First-principles data

doubly H-occupied O vacancy in low-density a-InGaZnO4, ρ = 4.75 g cm⁻³, mean across sites by HSE06 (relaxed in HSE06) (remark: a learned potential made the glass; not checked against measurements) => vacancy-filling energy per H relative to H2 gas, with charge 0 empty and 0 filled and the Fermi energy at the conduction-band minimum (negative if favorable) 0.13 eV, vacancy-filling energy per H relative to H2 gas, with charge +2 empty and 0 filled and the Fermi energy at the conduction-band minimum (negative if favorable) -0.33 eV